When orthorhombic Ba2SrIn3 (space group Cmmm) is calculated with r2SCAN meta-GGA, the resistivity times mean free path along worst axis is 39.2 ×10⁻¹⁶ Ω m².

We ran r2SCAN meta-GGA on ZrCoSi3 (space group Cmmm) and found that its resistivity times mean free path along worst axis is 45.1 ×10⁻¹⁶ Ω m².